Calculations on a neutral S vacancy in ThZr3S8 (P-3m1) (S-rich) with r2SCAN+D4 yield a defect formation energy of 2.96 eV.